- MgCdAg2Sc2Te6 in P1: PET-OMat-S (machine-learned potential) shear modulus (Hill average) 6.06 GPa, Young's modulus (Hill average) 17.20 GPa, highest zone-centre vibration of the computed cell 241.5 cm⁻¹, energy of mixing from MgAgScTe3 and CdAgScTe3 in the Cm structure 0.157 meV/atom, Poisson's ratio (Hill average) 0.419, longitudinal speed of sound in a polycrystal 3.020 km/s
- Hf5TiSn2 in I4/mmm: PET-OMat-S (machine-learned potential) shear modulus (Hill average) 33.17 GPa, Young's modulus (Hill average) 90.02 GPa, elastic constant C11 168.4 GPa, elastic constant C12 46.14 GPa, elastic constant C13 97.63 GPa, elastic constant C33 125.1 GPa
- Cd2HgZn2Se5 in R3m: Stillinger-Weber (force field) shear modulus (Hill average) 26.87 GPa, Young's modulus (Hill average) 69.88 GPa, elastic constant C11 104.8 GPa, elastic constant C12 42.81 GPa, elastic constant C13 35.06 GPa, elastic constant C33 91.94 GPa
- zirconium disulfide in Fd-3m: PET-OMAD-S (machine-learned potential) shear modulus (Hill average) 27.79 GPa, Young's modulus (Hill average) 68.58 GPa, elastic constant C11 69.49 GPa, elastic constant C12 29.71 GPa, elastic constant C44 34.77 GPa, Poisson's ratio (Hill average) 0.234
- S8SnVWZr in P-1: SevenNet-l3i5 (machine-learned potential) shear modulus (Hill average) 17.08 GPa, Young's modulus (Hill average) 43.38 GPa, Poisson's ratio (Hill average) 0.270, longitudinal speed of sound in a polycrystal 3.485 km/s, transverse speed of sound in a polycrystal 1.956 km/s, elastic Debye temperature 232.2 K
- MgZnC4N4S4 in I-4: DFT (PBEsol) shear modulus (Hill average) 2.20 GPa, Young's modulus (Hill average) 5.53 GPa, elastic constant C11 15.71 GPa, elastic constant C12 3.00 GPa, elastic constant C13 2.08 GPa
- OS2Y2 in Ibam: SevenNet-0 (machine-learned potential) shear modulus (Hill average) 28.78 GPa, Young's modulus (Hill average) 77.78 GPa, highest zone-centre vibration of the computed cell 520.9 cm⁻¹, Poisson's ratio (Hill average) 0.351, longitudinal speed of sound in a polycrystal 5.385 km/s, transverse speed of sound in a polycrystal 2.579 km/s
- Ge3Nb4Ni4Si in I4mm: MACE-MPA-0 (machine-learned potential) shear modulus (Hill average) 75.36 GPa, Young's modulus (Hill average) 199.3 GPa, highest zone-centre vibration of the computed cell 389.4 cm⁻¹, energy of mixing from NbNiSi and NbNiGe in the P4/nmm structure 1.067 meV/atom, Poisson's ratio (Hill average) 0.322, longitudinal speed of sound in a polycrystal 5.926 km/s